Calculated properties

* Au at an Ti site in a-Ru50Ti50, site average: DFT-r2SCAN (remark: not checked against measurements; a learned potential made the glass; only 1 site gave a value; sites were chosen for an easy hop of the host's atom) E_bind to an adjacent Ti vacancy (> 0 for attraction) 0.23 eV, hopping barrier to a neighbouring vacant Ti site 0.94 eV